Simulation summary

Within PET-OMat-S (machine-learned potential), GaAlB$_2$N$_4$ (Amm2) is found to have an enthalpy of formation of -0.8 eV per atom.
Within GGA-PBEsol, KNa$_2$SbSe$_3$S (Cm) is found to have an enthalpy of formation of -0.8 eV per atom.
InB$_4$P$_3$As$_2$ (I$\bar{4}$m2) was studied in r²SCAN+SOC, where its enthalpy of formation equals -0.2 eV per atom.
MoRu$_2$Co (P4/mmm) was studied in TM, where its enthalpy of formation equals 0.0 eV per atom.
Bi$_2$AsSeS (C2/m) was studied in SevenNet-l3i5 (machine-learned potential), where its enthalpy of formation equals -0.2 eV per atom.
Within r²SCAN, In$_4$AsSb$_3$ (Pmm2) is found to have an enthalpy of formation of -0.3 eV per atom.
Within r²SCAN+D4, LiO$_2$Cl (Cmcm) is found to have an enthalpy of formation of -0.8 eV per atom.
NaICl$_2$ (P6$_3$/mmc) was studied in PET-OMat-S (machine-learned potential), where its enthalpy of formation equals -1.2 eV per atom.